First-principles data

compound  space group  functional  4p orbital population per As atom (occupied states)  occupied As 4p band center relative to the valence band maximum [eV]
Sr3Na3SbAs2  P-62m  r2SCAN+rVV10  4.9  -1.20